Calculated properties

DFT-HSE06 gives the (110) surface of Na5BrI4 (I4/mmm) (12.7 Å film) an electron affinity of 1.92 eV.